Q: What does HSE06 ΔSCF on r2SCAN+rVV10 geometries give for an N atom (in C4H13N2Zr; bonded to 2 C and Zr; one of 2 alike) of the adsorbed product of the step O-Zr(NMe2)3* → O-ZrH(NMe2)2* + MeN=CH2 (earlier: Zr(NMe2)4 binds at O-H and loses NMe2 as HNMe2) on α-cristobalite SiO2(101) with 4.9 single silanols per nm² (coverage 0.61 per nm²) (remark: not checked against measurements; the product may have lower forms)?
A: The change in N 1s binding energy from that of N bonded to 2 C and Zr in tetrakis(dimethylamino)zirconium vapour is 0.16 eV.

Task: estimate the HSE06 ΔSCF on r2SCAN geometries result for Ge on Si's site next to interstitial H in β-Si3N4 (P63/m) (charge -1, atom: N with 2 Si at 1.70 Å and 1 Ge at 2.03 Å, 1.8 Å from the defect) (remark: such values missed their lab check).
Answer: N 1s core-level shift relative to the same site in the perfect crystal -1.56 eV and N 1s core-level binding energy shift relative to the average over N sites in the perfect crystal -1.46 eV